First-principles data

cubic yttrium oxide (space group Ia-3), N–N complex ($\mathrm{N_{O}}$–$\mathrm{N_{O}}$), charge +1, spin 1/2, about C2 symmetry, nucleus: Y with 4 O at 2.25 Å and 2 N at 2.27 Å, 2.27 Å from the atom with the most spin by HSE (remark: the isotropic part lacks core polarization) -> isotropic part of the ⁸⁹Y hyperfine tensor 5.50 MHz, A$_{dip}$(⁸⁹Y) (A∥ = A$_{iso}$ + 2A_dip) -0.23 MHz